First-principles data

## Nb$_{6}$CoCu in No. 200, -1.6% [001] uniaxial strain
revTPSS results
DOS within ~0.2 eV of E$_{F}$: 0.963 states/eV per atom

## LaFe$_{4}$P$_{12}$ in No. 204, (001) biaxial strain, ε = +0.75%
PBEsol results
ρ$_{calc}$: 5.193 g/cm^3
mean distance to the closest neighbouring atom: 2.272 Å
minimum first-shell distance around La: 2.970 Å
first-shell La bond distance (max.): 3.365 Å
lattice strain perpendicular to the (001) planes: -0.336 %
measured: unstrained LaFe4P12 (Im-3): density 5.08 g/cm³ (X-ray density, X-ray diffraction)

## ScSbCo$_{2}$O$_{6}$ in No. 146
PBE+U results
largest on-site spin moment: 2.700 μ_B

## Hf2Zr3C5 in R-3m, +1% biaxial strain in the (10-10) plane, other dimensions held
RPBE results
DOS within ~0.2 eV of E$_{F}$: 0.148 states/eV per atom